Calculated properties

[transition-state theory on r²SCAN+rVV10 (no better than guessing on published processes)] bare Mo(110) versus 4H-SiC(0001), with one OH on each top Si atom, initial uptake of MoO2Cl2 after the inhibitor aniline (100 Pa; a layer with a one-molecule gap in each cell wherever it stays), precursor supplied at 10 Pa (remark: this method missed its lab check on sticking probabilities; first steps on ideal surfaces, not a film's selectivity; this approach missed its lab check on selectivity; uptake on Mo(110) may be too high; uptake on hydroxylated SiC is rough): log10(rate on Mo(110) / rate on hydroxylated SiC) at 250 °C = 8.4, log10(rate on Mo(110) / rate on hydroxylated SiC) at 400 °C = 7.8, log10(rate on Mo(110) / rate on hydroxylated SiC) at 550 °C = 7.5